DFT-HSE06 predicts that cubic MnCu2Ga(110) surface [Fm-3m] (thickness t = 6.2 Å) has an electronic density of states near the Fermi level (within about 0.2 eV) of 0.327 states/eV per atom and a largest single-site spin moment (m_max) of 4.363 Bohr magnetons.
rev-vdW-DF2 gives orthorhombic CaPtAl(010) surface [Pbcm] (thickness t = 3.8 Å) an electronic density of states near the Fermi level (within about 0.2 eV) of 0.650 states/eV per atom.
HSE03 gives Pd6Cu2Ge [P-62m] an electronic density of states near the Fermi level (within about 0.2 eV) of 0.292 states/eV per atom.
DFT-HSE06 predicts that monoclinic Ca8Ga2Si(100) surface [C2/m] (thickness t = 8.5 Å) has an electronic density of states near the Fermi level (within about 0.2 eV) of 0.592 states/eV per atom.
DFT-PBEsol gives tetragonal SrAu2Ge2(110) surface [P4/nmm] (thickness t = 6.7 Å) an electronic density of states near the Fermi level (within about 0.2 eV) of 0.573 states/eV per atom.
GAM gives a sheet of MnPSe4 [C2/m] (1 layer) an electronic density of states near the Fermi level (within about 0.2 eV) of 0.367 states/eV per atom, a spin polarization near the Fermi level of 8.20 % and a largest single-site spin moment (m_max) of 3.249 Bohr magnetons.
DFT-HSE06 gives trigonal TaAlSi(0001) surface [P3_212] (thickness t = 6.7 Å) an electronic density of states near the Fermi level (within about 0.2 eV) of 0.387 states/eV per atom.
DFT-r2SCAN predicts that monoclinic Ta3MoAs3P(010) surface [Cm] (thickness t = 5.0 Å) has an electronic density of states near the Fermi level (within about 0.2 eV) of 0.463 states/eV per atom.